First-principles data

| compound | symmetry | system | method | result |
|---|---|---|---|---|
| NiCdO4 | Amm2, No. 38 | at 15 GPa | PBE+D3(BJ) | density of states within about 0.2 eV of the Fermi level 0.460 states/eV per atom; spin polarisation near the Fermi level -15.77 %; largest spin moment on one atom 0.130 μB |
| zinc-blende InP | F-43m, No. 216 | biaxially strained by -1% in the (001) plane | PBE | energy relative to the unstrained cell 1.444 meV/atom; mean in-plane stress, positive in tension -0.874 GPa |
| ZrHfMo2Si4 | Pmm2, No. 25 | - | PET-OMat-S (machine-learned potential) | volume 16 Å³ per atom |
| PbSnTe2 | P4/mmm, No. 123 | - | TPSS | volume 34 Å³ per atom |